r²SCAN predicts that HfTiN2 (space group C2/m) (on the lattice of HfZrN2) has a D(E) averaged from about 0.2 eV below to about 0.2 eV above E$_F$ of 0.347 states/eV per atom.
vdW-DF-C09 predicts that GaAlY (space group Cmcm) has a D(E) averaged from about 0.2 eV below to about 0.2 eV above E$_F$ of 0.472 states/eV per atom.
r²SCAN predicts that Bi (space group C2/m) has a D(E) averaged from about 0.2 eV below to about 0.2 eV above E$_F$ of 0.515 states/eV per atom.
WC predicts that CaNi2P2 (space group I4/mmm) (+1.2% uniaxial strain along [001]) has a D(E) averaged from about 0.2 eV below to about 0.2 eV above E$_F$ of 0.440 states/eV per atom.
PBEsol predicts that CoFeMn$_2$ (space group P4mm) (biaxial ε$_∥$ = +0.75%, (110) plane) has a D(E) averaged from about 0.2 eV below to about 0.2 eV above E$_F$ of 0.979 states/eV per atom, a Fermi velocity averaged over the Fermi surface of 1.877 10⁵ m/s, a spin polarization ratio near the Fermi energy of 54.90 % and a maximum spin magnetic moment on a single atom of 2.584 Bohr magnetons.
PBEsol predicts that LuPtSn2 (space group P4/mmm) has a D(E) averaged from about 0.2 eV below to about 0.2 eV above E$_F$ of 0.454 states/eV per atom and a Fermi velocity averaged over the Fermi surface of 7.021 10⁵ m/s.
AM05 gives ordered W$_{0.5}$Mo$_{0.5}$N (space group P$\bar{3}$m1) (at 16 GPa) a D(E) averaged from about 0.2 eV below to about 0.2 eV above E$_F$ of 0.407 states/eV per atom and a Fermi velocity averaged over the Fermi surface of 7.890 10⁵ m/s.
PBEsol predicts that YBaAs (space group I4/mmm) (biaxial ε$_∥$ = +1%, (110) plane) has a D(E) averaged from about 0.2 eV below to about 0.2 eV above E$_F$ of 1.051 states/eV per atom.